{"compound": "rutile TiO2", "space_group": "P42/mnm", "method": "PET-OMat-S (machine-learned potential)", "bulk modulus [GPa]": 210, "observed": "bulk modulus 210.6 GPa (rutile, 298 K, Reuss value from single-crystal elastic constants)"}
{"compound": "MoSSe", "space_group": "P6₃mc", "method": "PBE+D3(BJ)", "static dielectric constant": 14.1}
{"compound": "Pt₂STe", "system": "two-dimensional (2D) nanosheet, two layers, parallel, S over Te", "method": "DFT (LDA)", "density of states within about 0.2 eV of the Fermi level [states/eV per atom]": 0.532}
{"compound": "MnFe₆Co", "space_group": "Amm2", "method": "DFT (LDA)", "density of states within about 0.4 eV of the Fermi level [states/eV per atom]": 1.226, "spin polarisation near the Fermi level [%]": 24.32, "largest spin moment on one atom [μB]": 2.207}